Relaxed structures from a DFT study of these cases:
- a layer of atomic H on the Mo(111) surface; 15.5 H atoms/nm²
- subsurface interstitial H under the Mo(111) surface
- inward diffusion of H at the Mo(111) surface
- outward diffusion of H at the Mo(111) surface
- the transition state for diffusion of H into the Mo(111) surface

They can include metastable forms, forms that only their symmetry keeps from distorting, and reference structures, such as a clean host or a free molecule. Many lattices were held, and may come from another functional. Learned potentials proposed many of the starting structures, and made any amorphous part.

A slab (8 H and 36 Mo atoms), relaxed in rev-vdW-DF2 with the first 9 atoms held:
44
Lattice="7.7127 0 0 -3.8564 6.6794 0 0 0 23.5" pbc="T T F"
Mo 2.571 0 5.5
Mo -1.286 2.227 5.5
Mo 2.571 4.453 5.5
Mo 5.142 0 6.409
Mo 1.286 2.227 6.409
Mo -2.571 4.453 6.409
Mo 0 0 7.318
Mo 3.856 2.227 7.318
Mo 0 4.453 7.318
Mo -1.286 2.228 8.072
Mo 2.573 4.451 8.069
Mo -1.284 6.678 8.071
Mo 1.288 2.227 9.067
Mo -2.567 4.45 9.073
Mo 1.292 6.675 9.068
Mo 3.859 2.223 9.957
Mo 0.008 4.452 9.955
Mo -3.854 6.678 9.953
Mo 2.573 0.006 10.881
Mo -1.283 2.222 10.894
Mo 2.571 4.453 10.883
Mo 5.134 0.008 11.787
Mo 1.277 2.223 11.782
Mo -2.557 4.456 11.782
Mo 3.869 2.232 12.734
Mo -0.005 4.454 12.735
Mo -3.844 6.666 12.734
Mo 2.58 4.46 13.537
Mo 2.579 0.005 13.576
Mo -1.275 2.212 13.618
Mo 1.295 2.262 14.511
Mo 1.283 6.659 14.538
Mo 5.138 4.44 14.577
Mo 3.787 2.328 15.246
Mo -0.056 4.506 15.243
Mo 3.831 6.623 15.216
H 1.798 0.624 15.35
H 5.593 1.62 15.396
H -0.166 2.594 15.614
H 0.015 6.328 15.842
H 2.176 2.958 16.002
H 2.238 5.911 15.961
H 4.114 4.005 16.079
H -1.621 4.735 16.207

A slab (8 H and 36 Mo atoms), relaxed in rev-vdW-DF2 with the first 9 atoms held:
44
Lattice="7.7127 0 0 -3.8564 6.6794 0 0 0 23.5" pbc="T T F"
Mo 2.571 0 5.5
Mo -1.286 2.227 5.5
Mo 2.571 4.453 5.5
Mo 5.142 0 6.409
Mo 1.286 2.227 6.409
Mo -2.571 4.453 6.409
Mo 0 0 7.318
Mo 3.856 2.227 7.318
Mo 0 4.453 7.318
Mo 2.569 -0.001 8.071
Mo -1.284 2.226 8.071
Mo 2.569 4.452 8.069
Mo 1.282 2.224 9.073
Mo 5.135 4.449 9.067
Mo 1.285 6.677 9.069
Mo 3.854 2.223 9.954
Mo -0.003 4.452 9.957
Mo 3.852 6.673 9.955
Mo 6.422 2.227 10.89
Mo 2.572 4.453 10.884
Mo -1.282 6.673 10.884
Mo 5.141 0.007 11.786
Mo 1.282 2.212 11.783
Mo -2.562 4.456 11.783
Mo 0.001 0.003 12.734
Mo 3.837 2.217 12.736
Mo 0.002 4.44 12.732
Mo 2.566 4.445 13.538
Mo 6.412 2.218 13.602
Mo -1.281 6.669 13.588
Mo 5.125 4.459 14.518
Mo 1.316 6.66 14.533
Mo 1.27 2.237 14.575
Mo 0.057 0.032 15.241
Mo 3.823 2.292 15.219
Mo 0.109 4.456 15.245
H 3.503 0.384 15.361
H -1.401 3.224 15.377
H -2.149 5.8 15.708
H 6.148 0.952 15.776
H 4.004 4.048 15.953
H 1.422 5.537 16.026
H 1.448 3.363 16.052
H 0.988 1.295 16.221

A slab (8 H and 36 Mo atoms), relaxed in rev-vdW-DF2 with the first 9 atoms held:
44
Lattice="7.7127 0 0 -3.8564 6.6794 0 0 0 23.5" pbc="T T F"
Mo 2.571 0 5.5
Mo -1.286 2.227 5.5
Mo 2.571 4.453 5.5
Mo 5.142 0 6.409
Mo 1.286 2.227 6.409
Mo -2.571 4.453 6.409
Mo 0 0 7.318
Mo 3.856 2.227 7.318
Mo 0 4.453 7.318
Mo 2.573 -0.001 8.068
Mo -1.284 2.228 8.069
Mo 2.571 4.453 8.069
Mo 5.147 0 9.073
Mo 1.291 2.224 9.072
Mo -2.568 4.45 9.074
Mo 0.004 0.001 9.954
Mo 3.862 2.225 9.955
Mo 0.005 4.454 9.96
Mo -1.284 2.232 10.887
Mo 2.576 4.456 10.886
Mo -1.284 6.678 10.878
Mo 5.146 0.007 11.781
Mo 1.288 2.229 11.776
Mo 5.137 4.457 11.787
Mo 0.001 0.003 12.739
Mo 3.874 2.219 12.743
Mo -0.002 4.454 12.73
Mo 6.419 2.234 13.593
Mo 2.604 4.488 13.599
Mo -1.267 6.658 13.553
Mo 1.318 2.243 14.509
Mo 5.127 4.411 14.594
Mo 1.274 6.66 14.558
Mo 7.651 0.066 15.232
Mo 3.813 2.221 15.214
H -2.106 6.194 15.234
H 1.803 3.991 15.315
Mo -0.044 4.472 15.275
H -0.333 2.529 15.417
H 0.229 6.186 16.041
H 6.056 0.535 16.104
H 2.136 1.773 16.122
H 4.117 3.94 16.081
H -1.589 4.46 16.248

A slab (8 H and 36 Mo atoms), relaxed in rev-vdW-DF2 with the first 9 atoms held:
44
Lattice="7.7127 0 0 -3.8564 6.6794 0 0 0 23.5" pbc="T T F"
Mo 2.571 0 5.5
Mo -1.286 2.227 5.5
Mo 2.571 4.453 5.5
Mo 5.142 0 6.409
Mo 1.286 2.227 6.409
Mo -2.571 4.453 6.409
Mo 0 0 7.318
Mo 3.856 2.227 7.318
Mo 0 4.453 7.318
Mo -1.286 2.228 8.072
Mo 2.573 4.451 8.069
Mo -1.284 6.678 8.07
Mo 1.288 2.227 9.067
Mo -2.567 4.45 9.073
Mo 1.292 6.675 9.068
Mo 3.859 2.223 9.957
Mo 0.008 4.452 9.955
Mo -3.854 6.678 9.953
Mo 2.573 0.006 10.881
Mo -1.283 2.223 10.894
Mo 2.571 4.453 10.883
Mo 5.134 0.008 11.787
Mo 1.277 2.223 11.781
Mo -2.557 4.456 11.782
Mo 3.87 2.232 12.734
Mo -0.005 4.455 12.735
Mo -3.844 6.666 12.734
Mo 2.58 4.461 13.537
Mo 2.579 0.005 13.576
Mo -1.275 2.212 13.62
Mo 1.295 2.262 14.509
Mo 1.283 6.658 14.539
Mo 5.138 4.441 14.577
Mo 3.786 2.329 15.246
Mo -0.055 4.507 15.243
Mo 3.832 6.624 15.216
H 1.8 0.625 15.35
H 5.592 1.62 15.397
H -0.175 2.592 15.602
H 0.021 6.327 15.849
H 2.174 2.961 16.001
H 2.24 5.911 15.961
H 4.118 4.002 16.082
H -1.621 4.742 16.206

A slab (8 H and 36 Mo atoms), relaxed in rev-vdW-DF2 with the first 9 atoms held:
44
Lattice="7.7127 0 0 -3.8564 6.6794 0 0 0 23.5" pbc="T T F"
Mo 2.571 0 5.5
Mo -1.286 2.227 5.5
Mo 2.571 4.453 5.5
Mo 5.142 0 6.409
Mo 1.286 2.227 6.409
Mo -2.571 4.453 6.409
Mo 0 0 7.318
Mo 3.856 2.227 7.318
Mo 0 4.453 7.318
Mo -1.286 2.228 8.07
Mo 2.572 4.451 8.069
Mo -1.284 6.677 8.07
Mo 1.286 2.223 9.067
Mo -2.568 4.448 9.075
Mo 1.288 6.677 9.067
Mo -3.856 6.678 9.949
Mo 3.858 2.221 9.957
Mo 0.005 4.449 9.957
Mo 2.572 0.001 10.883
Mo -1.282 2.221 10.898
Mo 2.57 4.452 10.884
Mo 5.141 0.004 11.781
Mo 1.281 2.228 11.781
Mo -2.567 4.448 11.783
Mo 3.867 2.232 12.732
Mo -0.01 4.447 12.733
Mo -3.846 6.662 12.73
Mo -1.274 2.208 13.627
Mo 2.581 4.451 13.568
Mo -1.288 6.671 13.57
Mo 1.307 2.25 14.51
Mo 1.258 6.671 14.51
Mo -2.554 4.423 14.588
Mo 3.81 2.299 15.246
Mo -0.04 4.528 15.247
Mo 3.874 6.641 15.193
H 1.827 0.678 15.428
H 5.605 1.522 15.483
H -0.253 2.586 15.495
H 2.344 5.443 15.451
H 2.194 2.958 15.988
H 0.185 6.266 15.977
H 4.299 3.841 16.171
H -1.618 4.868 16.174

A slab (8 H and 36 Mo atoms), relaxed in rev-vdW-DF2 with the first 9 atoms held:
44
Lattice="7.7127 0 0 -3.8564 6.6794 0 0 0 23.5" pbc="T T F"
Mo 2.571 0 5.5
Mo -1.286 2.227 5.5
Mo 2.571 4.453 5.5
Mo 5.142 0 6.409
Mo 1.286 2.227 6.409
Mo -2.571 4.453 6.409
Mo 0 0 7.318
Mo 3.856 2.227 7.318
Mo 0 4.453 7.318
Mo -1.285 2.229 8.069
Mo 2.572 4.455 8.071
Mo -1.286 6.678 8.071
Mo 5.142 0.008 9.069
Mo 1.284 2.229 9.068
Mo -2.57 4.458 9.073
Mo -0.003 0.007 9.955
Mo 3.856 2.229 9.953
Mo 0.002 4.457 9.957
Mo 2.573 0.004 10.894
Mo -1.285 2.226 10.884
Mo 2.564 4.451 10.881
Mo 1.293 2.22 11.781
Mo 5.133 4.463 11.782
Mo 1.283 6.669 11.787
Mo 3.863 2.244 12.733
Mo -0.012 4.461 12.734
Mo 3.858 6.673 12.734
Mo 6.416 2.23 13.537
Mo 2.579 0.015 13.622
Mo 2.563 4.458 13.576
Mo 5.162 0.009 14.54
Mo 1.25 2.218 14.507
Mo -2.558 4.455 14.577
Mo 3.917 2.232 15.216
Mo -0.052 4.34 15.246
Mo 3.839 6.601 15.243
H 2.414 3.474 15.351
H -0.341 6.259 15.396
H 1.712 0.765 15.578
H 2.224 5.76 15.849
H 5.327 1.209 15.965
H 0.203 2.623 15.996
H -1.666 3.785 16.076
H 4.418 5.128 16.209

A slab (8 H and 36 Mo atoms), relaxed in rev-vdW-DF2 with the first 9 atoms held:
44
Lattice="7.7127 0 0 -3.8564 6.6794 0 0 0 23.5" pbc="T T F"
Mo 2.571 0 5.5
Mo -1.286 2.227 5.5
Mo 2.571 4.453 5.5
Mo 5.142 0 6.409
Mo 1.286 2.227 6.409
Mo -2.571 4.453 6.409
Mo 0 0 7.318
Mo 3.856 2.227 7.318
Mo 0 4.453 7.318
Mo 2.569 0.001 8.071
Mo 6.425 2.227 8.069
Mo 2.572 4.453 8.072
Mo 5.141 0.002 9.068
Mo 1.278 2.23 9.068
Mo 5.138 4.455 9.073
Mo -0.004 0.006 9.954
Mo 3.852 2.227 9.958
Mo -0.002 4.455 9.953
Mo 2.575 0.006 10.882
Mo -1.285 2.226 10.884
Mo 2.566 4.452 10.893
Mo 1.295 2.222 11.786
Mo -2.575 4.467 11.782
Mo 1.286 6.671 11.783
Mo 3.857 2.24 12.733
Mo -0.019 4.458 12.734
Mo -3.853 6.675 12.734
Mo -1.287 2.235 13.536
Mo 2.573 0.009 13.58
Mo 2.554 4.456 13.612
Mo 5.169 0.022 14.519
Mo 1.27 2.215 14.531
Mo 5.13 4.443 14.576
Mo 3.975 2.22 15.246
Mo -0.034 4.396 15.217
Mo -3.787 6.651 15.242
H 2.46 3.438 15.389
H -0.359 6.31 15.353
H 2.315 5.647 15.673
H 1.652 0.923 15.794
H 5.31 1.138 16.011
H 0.146 2.652 15.958
H 5.293 3.325 16.063
H -2.83 5.4 16.216

A slab (8 H and 36 Mo atoms), relaxed in rev-vdW-DF2 with the first 9 atoms held:
44
Lattice="7.7127 0 0 -3.8564 6.6794 0 0 0 23.5" pbc="T T F"
Mo 2.571 0 5.5
Mo -1.286 2.227 5.5
Mo 2.571 4.453 5.5
Mo 5.142 0 6.409
Mo 1.286 2.227 6.409
Mo -2.571 4.453 6.409
Mo 0 0 7.318
Mo 3.856 2.227 7.318
Mo 0 4.453 7.318
Mo -1.287 2.232 8.072
Mo 2.571 4.453 8.06
Mo -1.287 6.678 8.073
Mo 5.144 0.005 9.074
Mo 1.282 2.225 9.072
Mo -2.565 4.454 9.077
Mo 0.002 0.017 9.953
Mo 3.858 2.224 9.953
Mo -0.002 4.461 9.962
Mo 2.568 4.412 10.831
Mo 2.568 0.014 10.896
Mo -1.276 2.229 10.902
Mo 5.096 0.031 11.793
Mo 1.3 2.245 11.81
Mo -2.574 4.463 11.764
H 2.606 5.54 12.266
Mo 3.851 2.249 12.748
Mo 0.056 0.054 12.809
Mo -0.007 4.463 12.763
Mo 2.603 0.051 13.62
Mo -1.286 2.236 13.593
Mo 2.541 4.412 13.694
Mo -2.558 4.471 14.48
Mo 5.18 0.038 14.598
Mo 1.237 2.224 14.614
Mo 3.908 2.26 15.235
Mo -0.105 4.43 15.272
Mo -3.818 6.629 15.283
H -0.337 6.354 15.441
H 2.387 3.489 15.463
H 2.251 5.809 15.916
H 1.547 0.98 15.951
H 5.355 1.277 15.978
H 0.089 2.708 16.006
H -1.81 4.303 16.191

A slab (8 H and 36 Mo atoms), relaxed in rev-vdW-DF2 with the first 9 atoms held:
44
Lattice="7.7127 0 0 -3.8564 6.6794 0 0 0 23.5" pbc="T T F"
Mo 2.571 0 5.5
Mo -1.286 2.227 5.5
Mo 2.571 4.453 5.5
Mo 5.142 0 6.409
Mo 1.286 2.227 6.409
Mo -2.571 4.453 6.409
Mo 0 0 7.318
Mo 3.856 2.227 7.318
Mo 0 4.453 7.318
Mo -1.285 2.229 8.063
Mo 2.572 4.453 8.071
Mo -1.287 6.679 8.071
Mo 1.289 2.221 9.074
Mo -2.569 4.451 9.074
Mo 1.284 6.678 9.072
Mo 3.851 2.223 9.958
Mo 0.011 4.458 9.957
Mo -3.854 6.678 9.954
Mo 2.584 0.008 10.896
Mo 6.435 2.182 10.86
Mo 2.558 4.457 10.89
Mo 5.091 4.487 11.74
Mo 5.162 0.009 11.809
Mo 1.295 2.233 11.815
H -1.315 3.271 12.325
Mo 0.006 0.003 12.743
Mo 3.859 2.224 12.764
Mo 0.04 4.47 12.789
Mo 2.574 0.023 13.574
Mo 2.567 4.449 13.618
Mo 6.461 2.123 13.751
Mo -2.563 4.475 14.468
Mo 1.331 2.223 14.608
Mo 1.253 6.645 14.564
Mo -3.761 6.625 15.247
Mo 3.857 2.294 15.256
Mo -0.098 4.519 15.29
H 2.431 5.421 15.42
H -0.276 2.603 15.525
H 5.617 1.467 15.567
H 1.525 0.946 15.97
H 2.258 3.09 15.966
H 0.141 6.264 16.013
H -1.822 4.719 16.173

A slab (8 H and 36 Mo atoms), relaxed in rev-vdW-DF2 with the first 9 atoms held:
44
Lattice="7.7127 0 0 -3.8564 6.6794 0 0 0 23.5" pbc="T T F"
Mo 2.571 0 5.5
Mo -1.286 2.227 5.5
Mo 2.571 4.453 5.5
Mo 5.142 0 6.409
Mo 1.286 2.227 6.409
Mo -2.571 4.453 6.409
Mo 0 0 7.318
Mo 3.856 2.227 7.318
Mo 0 4.453 7.318
Mo -1.286 2.227 8.071
Mo 2.572 4.453 8.072
Mo -1.285 6.677 8.063
Mo 5.146 0.005 9.074
Mo 1.284 2.228 9.072
Mo -2.57 4.455 9.075
Mo 7.707 0.003 9.958
Mo 3.859 2.227 9.953
Mo 0.011 4.448 9.957
Mo 2.58 0.044 10.859
Mo -1.272 2.219 10.896
Mo 2.558 4.449 10.891
Mo 5.091 4.418 11.741
Mo 1.306 2.217 11.81
Mo 1.295 6.673 11.814
H -1.313 5.634 12.322
Mo 3.862 2.223 12.743
Mo 0.002 0.002 12.764
Mo 0.04 4.435 12.789
Mo 6.43 2.204 13.573
Mo 2.567 4.455 13.618
Mo 2.603 0.102 13.748
Mo 5.149 4.432 14.469
Mo 5.186 0.001 14.606
Mo 1.253 2.26 14.564
Mo 3.951 2.279 15.246
Mo -0.099 4.389 15.289
Mo 3.858 6.613 15.255
H 2.429 3.481 15.426
H -0.271 6.305 15.532
H 1.761 0.761 15.57
H 5.388 1.283 15.962
H 0.14 2.644 16.012
H 2.26 5.809 15.959
H -1.82 4.198 16.174

A slab (8 H and 36 Mo atoms), relaxed in rev-vdW-DF2 with the first 9 atoms held:
44
Lattice="7.7127 0 0 -3.8564 6.6794 0 0 0 23.5" pbc="T T F"
Mo 2.571 0 5.5
Mo -1.286 2.227 5.5
Mo 2.571 4.453 5.5
Mo 5.142 0 6.409
Mo 1.286 2.227 6.409
Mo -2.571 4.453 6.409
Mo 0 0 7.318
Mo 3.856 2.227 7.318
Mo 0 4.453 7.318
Mo -1.285 2.227 8.071
Mo 2.572 4.453 8.064
Mo -1.287 6.677 8.071
Mo 1.283 2.221 9.072
Mo -2.57 4.453 9.074
Mo 1.283 6.678 9.071
Mo -0.002 0.003 9.961
Mo 3.857 2.213 9.951
Mo 0 4.45 9.957
Mo 2.578 0.012 10.895
Mo 6.43 2.212 10.897
Mo 2.53 4.466 10.861
Mo -2.521 4.456 11.734
Mo 1.27 2.234 11.806
Mo 1.289 6.664 11.817
H 3.499 3.942 12.328
Mo 3.87 2.174 12.792
Mo -0.001 4.446 12.754
Mo 3.84 6.669 12.756
Mo 6.433 2.185 13.617
Mo -1.291 6.67 13.572
Mo 2.473 4.48 13.747
Mo 1.283 2.183 14.548
Mo 5.147 4.442 14.472
Mo 5.088 0.015 14.62
Mo -3.788 6.65 15.246
Mo 3.898 2.261 15.274
Mo -0.142 4.505 15.278
H -0.364 2.579 15.422
H 2.375 5.499 15.525
H 2.31 3.368 15.568
H 1.524 0.993 15.965
H 5.374 1.256 15.977
H 0.075 6.212 16.021
H -1.864 4.725 16.177

A slab (8 H and 36 Mo atoms), relaxed in rev-vdW-DF2 with the first 9 atoms held:
44
Lattice="7.7127 0 0 -3.8564 6.6794 0 0 0 23.5" pbc="T T F"
Mo 2.571 0 5.5
Mo -1.286 2.227 5.5
Mo 2.571 4.453 5.5
Mo 5.142 0 6.409
Mo 1.286 2.227 6.409
Mo -2.571 4.453 6.409
Mo 0 0 7.318
Mo 3.856 2.227 7.318
Mo 0 4.453 7.318
Mo 2.563 0.001 8.073
Mo -1.282 2.236 8.06
Mo 2.575 4.45 8.068
Mo 1.284 6.645 9.023
Mo 1.279 2.228 9.074
Mo -2.568 4.458 9.082
Mo 3.804 2.27 9.95
Mo 0.011 4.464 9.976
Mo -3.846 6.679 9.973
H 5.14 1.105 10.462
Mo 2.566 0.006 10.912
Mo -1.226 2.268 10.933
Mo 2.562 4.462 10.916
Mo 1.297 2.246 11.82
Mo 5.131 4.451 11.779
Mo 1.295 6.635 11.888
Mo 3.868 2.235 12.789
Mo -0.001 4.45 12.781
Mo -3.851 6.672 12.77
Mo 2.586 0.012 13.589
Mo 6.438 2.193 13.628
Mo 2.545 4.46 13.662
Mo -2.558 4.462 14.486
Mo 5.131 0.005 14.629
Mo 1.3 2.208 14.552
Mo 3.902 2.267 15.268
Mo -0.111 4.504 15.292
Mo -3.78 6.651 15.262
H -0.338 2.589 15.442
H 2.407 5.5 15.539
H 2.319 3.355 15.608
H 1.54 1 15.954
H 5.396 1.279 15.963
H 0.092 6.226 16.01
H -1.814 4.683 16.195

A slab (8 H and 36 Mo atoms), relaxed in rev-vdW-DF2 with the first 9 atoms held:
44
Lattice="7.7127 0 0 -3.8564 6.6794 0 0 0 23.5" pbc="T T F"
Mo 2.571 0 5.5
Mo -1.286 2.227 5.5
Mo 2.571 4.453 5.5
Mo 5.142 0 6.409
Mo 1.286 2.227 6.409
Mo -2.571 4.453 6.409
Mo 0 0 7.318
Mo 3.856 2.227 7.318
Mo 0 4.453 7.318
Mo 6.422 2.229 8.068
Mo 2.577 4.457 8.073
Mo -1.28 6.668 8.062
Mo 1.257 2.241 9.022
Mo -2.563 4.456 9.081
Mo 1.286 6.674 9.076
Mo 3.92 2.238 9.95
Mo 0.009 4.44 9.977
Mo 3.848 6.672 9.971
H 2.236 1.689 10.472
Mo -1.271 2.214 10.909
Mo 2.567 4.462 10.911
Mo -1.262 6.616 10.932
Mo 5.134 4.435 11.781
Mo 1.297 6.674 11.812
Mo 1.244 2.256 11.897
Mo 3.854 2.228 12.784
Mo -0.005 4.44 12.796
Mo -3.846 6.67 12.764
Mo 2.562 0.026 13.6
Mo -1.263 2.189 13.63
Mo 2.561 4.442 13.641
Mo -2.557 4.452 14.489
Mo 1.258 6.652 14.543
Mo 1.284 2.238 14.689
Mo 3.879 2.27 15.258
Mo -0.101 4.463 15.293
Mo -3.793 6.636 15.25
H 5.685 1.525 15.466
H 2.39 5.435 15.456
H 1.609 0.855 15.903
H 0.086 6.292 15.935
H 0.077 2.694 16.02
H 2.32 3.019 16.023
H -1.804 4.464 16.211

A slab (8 H and 36 Mo atoms), relaxed in rev-vdW-DF2 with the first 9 atoms held:
44
Lattice="7.7127 0 0 -3.8564 6.6794 0 0 0 23.5" pbc="T T F"
Mo 2.571 0 5.5
Mo -1.286 2.227 5.5
Mo 2.571 4.453 5.5
Mo 5.142 0 6.409
Mo 1.286 2.227 6.409
Mo -2.571 4.453 6.409
Mo 0 0 7.318
Mo 3.856 2.227 7.318
Mo 0 4.453 7.318
Mo -1.281 2.234 8.073
Mo 2.576 4.446 8.06
Mo -1.29 6.675 8.068
Mo 5.114 0.017 9.023
Mo 1.29 2.23 9.072
Mo -2.567 4.448 9.082
Mo 0.064 0.023 9.949
Mo 3.862 2.21 9.972
Mo -0.005 4.443 9.976
H 2.241 6.133 10.467
Mo 2.585 0.004 10.91
Mo -1.276 2.227 10.914
Mo 2.579 4.38 10.928
Mo 1.289 2.213 11.817
Mo 5.139 4.453 11.778
Mo 5.099 0.007 11.896
Mo 3.862 2.223 12.775
Mo -0.002 4.455 12.785
Mo 3.854 6.662 12.781
Mo 2.592 0.021 13.63
Mo 6.42 2.191 13.599
Mo 2.555 4.46 13.637
Mo 1.259 2.234 14.538
Mo -2.556 4.437 14.486
Mo 1.282 6.662 14.685
Mo 3.916 2.267 15.258
Mo -0.1 4.433 15.287
Mo 3.878 6.623 15.255
H 2.381 3.461 15.449
H 1.818 0.696 15.485
H 5.43 1.341 15.932
H 0.041 2.588 15.892
H 2.317 5.868 16.015
H 0.068 6.194 16.01
H -1.801 4.442 16.207

A slab (8 H and 36 Mo atoms), relaxed in rev-vdW-DF2 with the first 9 atoms held:
44
Lattice="7.7127 0 0 -3.8564 6.6794 0 0 0 23.5" pbc="T T F"
Mo 2.571 0 5.5
Mo -1.286 2.227 5.5
Mo 2.571 4.453 5.5
Mo 5.142 0 6.409
Mo 1.286 2.227 6.409
Mo -2.571 4.453 6.409
Mo 0 0 7.318
Mo 3.856 2.227 7.318
Mo 0 4.453 7.318
Mo 6.421 2.227 8.073
Mo 2.575 4.456 8.068
Mo -1.281 6.669 8.061
Mo 1.289 2.257 9.025
Mo -2.567 4.449 9.082
Mo 1.277 6.675 9.072
Mo 3.809 6.636 9.949
Mo 3.869 2.226 9.97
Mo 0.013 4.442 9.977
H 1.278 1.129 10.476
Mo 6.426 2.221 10.911
Mo 2.566 4.447 10.908
Mo -1.224 6.641 10.933
Mo 5.139 4.443 11.778
Mo 1.306 6.675 11.816
Mo 1.292 2.283 11.897
Mo 3.864 2.232 12.773
Mo 0.003 4.447 12.794
Mo -3.837 6.677 12.774
Mo 2.572 0.033 13.601
Mo -1.255 2.2 13.623
Mo 2.568 4.446 13.642
Mo -2.548 4.455 14.488
Mo 1.27 6.665 14.539
Mo 1.299 2.244 14.687
Mo -3.791 6.64 15.246
Mo 3.887 2.284 15.261
Mo -0.091 4.47 15.294
H 5.69 1.529 15.473
H 2.386 5.444 15.465
H 1.577 0.88 15.933
H 0.042 6.319 15.886
H 0.068 2.701 16
H 2.325 3.03 16.025
H -1.794 4.455 16.209

A slab (8 H and 36 Mo atoms), relaxed in rev-vdW-DF2 with the first 9 atoms held:
44
Lattice="7.7127 0 0 -3.8564 6.6794 0 0 0 23.5" pbc="T T F"
Mo 2.571 0 5.5
Mo -1.286 2.227 5.5
Mo 2.571 4.453 5.5
Mo 5.142 0 6.409
Mo 1.286 2.227 6.409
Mo -2.571 4.453 6.409
Mo 0 0 7.318
Mo 3.856 2.227 7.318
Mo 0 4.453 7.318
Mo -1.285 2.228 8.074
Mo 2.574 4.452 8.072
Mo -1.286 6.678 8.06
Mo 1.287 2.231 9.072
Mo 5.141 4.449 9.076
Mo 1.288 6.675 9.074
Mo 7.709 0 9.952
Mo 3.865 2.225 9.957
Mo 0.014 4.443 9.957
Mo 2.539 0.027 10.832
Mo -1.269 2.222 10.892
Mo 2.572 4.444 10.899
Mo 5.194 0.016 11.792
Mo 1.29 2.207 11.811
Mo 5.141 4.446 11.767
H -0.363 6.095 12.262
Mo -3.835 6.672 12.75
Mo 3.869 2.23 12.751
Mo 0.021 4.376 12.819
Mo 6.446 2.172 13.616
Mo 2.588 4.441 13.612
Mo 2.553 0.053 13.684
Mo 5.151 4.432 14.487
Mo 1.3 2.277 14.623
Mo 1.298 6.62 14.6
Mo 3.883 2.276 15.238
Mo 3.865 6.614 15.236
Mo -0.102 4.439 15.3
H 5.692 1.55 15.444
H 1.825 0.643 15.468
H 2.302 5.786 15.923
H 0.106 2.633 15.989
H 2.321 3.033 15.986
H 0.1 6.256 15.962
H -1.813 4.427 16.215

A slab (8 H and 36 Mo atoms), relaxed in rev-vdW-DF2 with the first 9 atoms held:
44
Lattice="7.7127 0 0 -3.8564 6.6794 0 0 0 23.5" pbc="T T F"
Mo 2.571 0 5.5
Mo -1.286 2.227 5.5
Mo 2.571 4.453 5.5
Mo 5.142 0 6.409
Mo 1.286 2.227 6.409
Mo -2.571 4.453 6.409
Mo 0 0 7.318
Mo 3.856 2.227 7.318
Mo 0 4.453 7.318
Mo 2.57 0 8.074
Mo -1.286 2.229 8.074
Mo 2.572 4.454 8.069
Mo 5.14 0.004 9.064
Mo 1.286 2.227 9.075
Mo -2.571 4.457 9.069
Mo -0.002 4.457 9.947
Mo 0.006 0.005 9.961
Mo 3.854 2.22 9.961
Mo 2.566 0.017 10.891
Mo 6.431 2.219 10.888
Mo 2.569 4.452 10.875
Mo 5.164 0.002 11.778
Mo 1.284 2.24 11.83
Mo 5.112 4.439 11.756
Mo -0.052 4.504 12.639
Mo 3.855 2.208 12.749
Mo -3.824 6.676 12.752
Mo 2.569 0.009 13.644
Mo -1.202 2.192 13.623
Mo 2.569 4.384 13.601
H 0.966 3.301 13.726
Mo -2.542 4.406 14.461
Mo 1.298 6.628 14.462
Mo 1.404 1.984 14.972
Mo 3.963 2.227 15.242
Mo -0.041 4.364 15.183
Mo 3.836 6.512 15.241
H 2.118 5.199 15.41
H 5.811 1.422 15.458
H -0.295 6.297 15.456
H -1.69 4.314 16.142
H 0.298 2.849 16.213
H 1.125 0.83 16.378
H 2.484 2.58 16.352

A slab (8 H and 36 Mo atoms), relaxed in rev-vdW-DF2 with the first 9 atoms held:
44
Lattice="7.7127 0 0 -3.8564 6.6794 0 0 0 23.5" pbc="T T F"
Mo 2.571 0 5.5
Mo -1.286 2.227 5.5
Mo 2.571 4.453 5.5
Mo 5.142 0 6.409
Mo 1.286 2.227 6.409
Mo -2.571 4.453 6.409
Mo 0 0 7.318
Mo 3.856 2.227 7.318
Mo 0 4.453 7.318
Mo 2.573 0 8.07
Mo -1.285 2.228 8.07
Mo 2.573 4.454 8.069
Mo 1.288 2.227 9.072
Mo -2.566 4.455 9.07
Mo 1.288 6.679 9.072
Mo 0.007 0.005 9.954
Mo 3.864 2.225 9.956
Mo 0.007 4.454 9.957
Mo 2.576 0.006 10.884
Mo -1.277 2.227 10.887
Mo 2.574 4.452 10.879
Mo 1.281 2.23 11.798
Mo 5.14 4.453 11.76
Mo 1.291 6.677 11.792
Mo 0.004 0.01 12.729
Mo 3.865 2.221 12.728
Mo 0.003 4.46 12.757
Mo 2.589 0.034 13.562
Mo -1.249 2.208 13.593
Mo 2.592 4.45 13.586
Mo 5.129 4.446 14.452
Mo 5.136 0.01 14.588
Mo 1.287 2.292 14.628
H 1.75 0.526 15.248
Mo 3.862 2.236 15.228
Mo 3.823 6.589 15.223
H 1.755 4.041 15.267
Mo -0.129 4.492 15.281
H 5.704 1.661 15.381
H 0.039 6.36 15.917
H 0.067 2.671 15.97
H 2.262 6.113 16.102
H 2.298 2.279 16.243
H -1.801 4.653 16.168

A slab (8 H and 36 Mo atoms), relaxed in rev-vdW-DF2 with the first 9 atoms held:
44
Lattice="7.7127 0 0 -3.8564 6.6794 0 0 0 23.5" pbc="T T F"
Mo 2.571 0 5.5
Mo -1.286 2.227 5.5
Mo 2.571 4.453 5.5
Mo 5.142 0 6.409
Mo 1.286 2.227 6.409
Mo -2.571 4.453 6.409
Mo 0 0 7.318
Mo 3.856 2.227 7.318
Mo 0 4.453 7.318
Mo -1.285 2.228 8.073
Mo 2.572 4.453 8.067
Mo -1.286 6.678 8.074
Mo 5.139 0.004 9.066
Mo 1.286 2.226 9.07
Mo -2.569 4.455 9.071
Mo 0.004 0.004 9.959
Mo 3.856 2.222 9.958
Mo 0 4.452 9.954
Mo 2.571 0.009 10.892
Mo 6.429 2.221 10.892
Mo 2.571 4.457 10.873
Mo 1.292 2.223 11.802
Mo 5.116 4.448 11.761
Mo 1.299 6.677 11.779
Mo 3.858 2.218 12.743
Mo -0.049 4.493 12.691
Mo 0.025 0.007 12.751
H 1.144 3.201 13.435
Mo 2.556 0.03 13.634
Mo -1.226 2.209 13.619
Mo 2.578 4.419 13.61
Mo -2.557 4.429 14.469
Mo 1.285 6.651 14.469
Mo 1.337 2.061 14.933
Mo 3.927 2.25 15.235
Mo -0.071 4.41 15.225
Mo 3.828 6.558 15.24
H 2.088 5.217 15.42
H 5.761 1.448 15.474
H -0.316 6.358 15.455
H 0.239 2.856 16.216
H -1.725 4.351 16.162
H 1.156 0.894 16.339
H 2.43 2.671 16.298
